Simulation summary

Compound, Case, Method, Remark, Result
clean a-InGaZnO4 slab, "surface Zn atom (bonded to 3 O, and to Cl of the adsorbate; 1.5 Å below the adsorbate-free surface's top heavy atom) beside reacted Cl2 (split into Cl (on Zn) and Cl (on O and Zn)), adsorbed at an areal density of 0.86/nm²", PBEsol ΔSCF on r2SCAN+rVV10 geometries, "its lab check passed, but had no case like this; one small patch, and a learned potential made the glass; its calibration, in a metal, may not carry over; other products may be lower", "Zn 2p3/2 binding energy (referenced to the vacuum level of the adsorbate-free surface, calibrated to one measured line) 1027.36 eV"
"fluorinated wurtzite ZnO(10-10), with 11.9 F per nm²", surface Zn atom (bonded to 3 F and O; 1.4 Å below the surface's top heavy atom; one of 4 alike), PBEsol ΔSCF on r2SCAN+rVV10 geometries, "its lab check passed, but had no case like this; the surface is metastable, as it has a lower form; its calibration, in a metal, may not carry over", "Zn 2p3/2 binding energy (referenced to the vacuum level, calibrated to one measured line) 1028.44 eV"
clean (110) surface of molybdenum, "Zn atom (in C2H5Zn; bonded to C, and to 3 Mo of the surface) of the adsorbed product of the step ZnEt2 → ZnEt* + Et*, adsorbed at an areal density of 0.89/nm²", RPBE ΔSCF on r2SCAN+rVV10 geometries, "its lab check passed, but had no case like this; its calibration, in a metal, may not carry over; the product may have lower forms", Fermi-referenced Zn 2p3/2 XPS binding energy calibrated to a single measured peak 1020.99 eV
bare Rh(111), "Zn atom (in C2H5Zn; bonded to C, and to 3 Rh of the surface) of the adsorbed product of the step ZnEt2 → ZnEt* + Et*, coverage 1.01 per nm²", PBEsol ΔSCF on r2SCAN+rVV10 geometries, "its lab check passed, but had no case like this; its calibration, in a metal, may not carry over; the product may have lower forms", Fermi-referenced Zn 2p3/2 XPS binding energy calibrated to a single measured peak 1020.75 eV